First-principles data

(101)-oriented alpha-cristobalite SiO$_{2}$ with a silanol number of 4.9 OH/nm2 (all single silanols), reaction O-SiH2(NHtBu)* + H2O2 → O-SiH(NHtBu)(OH)* + H2O (oxidant's insertion; following O-H* + SiH2(NHtBu)2 → O-SiH2(NHtBu)* + tBuNH2; the grafted Si is bonded to one O of the surface), 1.63 nm² surface cell; transition-state theory on HSE06-D3(BJ)//r2SCAN+rVV10 (remark: not checked against measurements); log10 of the rate constant (s⁻¹) for reaction from the adsorbed state at 300 °C -1.7; log10 of the rate constant (s⁻¹) for reaction from the adsorbed state at 400 °C 0.3